First-principles data

Fe2RhAl3 (C2/m) by r2SCAN -> energy lowering from the most stable collinear to a spiral spin structure 0.0 meV per magnetic atom, spin-spiral rotation angle per unit length 0 ° per nm, deviation from collinearity of the nearest mutually rotated spins in the spin spiral 0.00 deg
Sr2Bi3RuO12 (C2/m) by r2SCAN -> energy lowering from the most stable collinear to a spiral spin structure 0.0 meV per magnetic atom, deviation from collinearity of the nearest mutually rotated spins in the spin spiral 0.00 deg, spin-spiral rotation angle per unit length 0 ° per nm
M'-type GdTaO₄ by r2SCAN -> energy lowering from the most stable collinear to a spiral spin structure 0.0 meV per magnetic atom, deviation from collinearity of the nearest mutually rotated spins in the spin spiral 0.00 deg, spin-spiral rotation angle per unit length 0 ° per nm
hexagonal CoFe₃In₃SnO₁₂ (P6₃mc) by r2SCAN+U -> energy lowering from the most stable collinear to a spiral spin structure 16.6 meV per magnetic atom, spin-spiral rotation angle per unit length 360 ° per nm, pitch length of the magnetic spiral 10 Å, deviation from collinearity of the nearest mutually rotated spins in the spin spiral 61 deg
rhombohedral CoFe₂In₃AlO₁₀ (R3m) by r2SCAN+U -> energy lowering from the most stable collinear to a spiral spin structure 5.2 meV per magnetic atom, pitch length of the magnetic spiral 9 Å, deviation from collinearity of the nearest mutually rotated spins in the spin spiral 65 deg, spin-spiral rotation angle per unit length 390 ° per nm
II-Ni₄Nb₂O₉ by r2SCAN+U -> energy lowering from the most stable collinear to a spiral spin structure 0.0 meV per magnetic atom, proportion of the spin-twist energy penalty cancelled by competing interactions 5 %, deviation from collinearity of the nearest mutually rotated spins in the spin spiral 0.00 deg, spin-spiral rotation angle per unit length 0 ° per nm
orthorhombic CuFeRh₂O₅ (Cmc2₁) by r2SCAN+U+rVV10 -> energy lowering from the most stable collinear to a spiral spin structure 0.0 meV per magnetic atom, deviation from collinearity of the nearest mutually rotated spins in the spin spiral 0.00 deg, spin-spiral rotation angle per unit length 0 ° per nm
trigonal MnCo₄Ir₂B₅ (P3̄m1) by r2SCAN -> energy lowering from the most stable collinear to a spiral spin structure 0.0 meV per magnetic atom, spin-spiral rotation angle per unit length 0 ° per nm, deviation from collinearity of the nearest mutually rotated spins in the spin spiral 0.00 deg
monoclinic Cu₈Cr₄Ge₇O₂₄ (P2/m) by r2SCAN+U -> energy lowering from the most stable collinear to a spiral spin structure 1.2 meV per magnetic atom, deviation from collinearity of the nearest mutually rotated spins in the spin spiral 78 deg
orthorhombic LuMnO₃ (Pnma) by r2SCAN -> energy lowering from the most stable collinear to a spiral spin structure 0.3 meV per magnetic atom
orthorhombic Al₂VO₄ (Cmcm) by r2SCAN+U -> energy lowering from the most stable collinear to a spiral spin structure 5.8 meV per magnetic atom, deviation from collinearity of the nearest mutually rotated spins in the spin spiral 37 deg
triclinic CuFeO(OH)₂F (P1̄) by r2SCAN+U+rVV10 -> energy lowering from the most stable collinear to a spiral spin structure 2.4 meV per magnetic atom, spin-spiral rotation angle per unit length 293 ° per nm, pitch length of the magnetic spiral 12 Å
triclinic Ag₄CdFe₂SnO₈ (P1) by r2SCAN -> energy lowering from the most stable collinear to a spiral spin structure 0.0 meV per magnetic atom, proportion of the spin-twist energy penalty cancelled by competing interactions 40 %, deviation from collinearity of the nearest mutually rotated spins in the spin spiral 0.00 deg, spin-spiral rotation angle per unit length 0 ° per nm
tetragonal Cu₅MgO₈ (I4̄m2) by r2SCAN+U -> energy lowering from the most stable collinear to a spiral spin structure 0.0 meV per magnetic atom, proportion of the spin-twist energy penalty cancelled by competing interactions 20 %, deviation from collinearity of the nearest mutually rotated spins in the spin spiral 0.00 deg, spin-spiral rotation angle per unit length 0 ° per nm